Calculated properties

When the gas-phase conversion of MoOCl3F to MoOCl2F2 via protonolysis by HF with release of HCl is calculated with ωB97X-D3(BJ), the Mo-F bond length in the first product (bond formed by the reaction) is 1.84 angstrom, the Mo–F Mayer bond order in the first product (new bond) is 0.92, the Hirshfeld partial charge on the Mo atom of the first product is 0.96 e, the length of the newly formed H–Cl bond in the second product is 1.28 angstrom and the Mayer bond order of the new H-Cl bond in the second product is 0.99.